Calculated properties

| Formula | Space group | System | Method | Formation energy from the elements [eV/atom] |
|---|---|---|---|---|
| In2MgS4 | I-4, tetragonal | - | DFT-r2SCAN | -1.01 |
| BaMgO8S2 | C2/m, monoclinic | - | DFT-PBE | -2.08 |
| orthorhombic CaF3K | Pnma, orthorhombic | - | DFT-PBE | -3.45 |
| LuNaO2 | R-3m, rhombohedral | - | DFT-HSE06 | -2.88 |
| AgAuLu2O4 | P2/m, monoclinic | ISPIN = 1 | r²SCAN+rVV10 | -2.48 |
| CuLuNi4 | P-6m2, hexagonal | - | DFT-PBE | -0.30 |
| As4Ba2Be3Fe | P4/nmm, tetragonal | - | DFT-r2SCAN | -0.75 |
| Na3Se4Ta | Pmn2_1, orthorhombic | - | r²SCAN+rVV10 | -1.11 |